Calculated properties

NiSeS(001) surface (space group P2₁3), film thickness 14.2 Å / DFT (LDA) / density of states within about 0.2 eV of the Fermi level: 0.720 states/eV per atom
AlTiSiN (space group P63mc), (11-20) surface, 7.1 Å film / DFT-PBEsol (remark: doubtful: the cells may differ in a second way, such as a distortion that only some of them made, so their differences needn't come from the stated change) / density of states within about 0.2 eV of the Fermi level: 0.469 states/eV per atom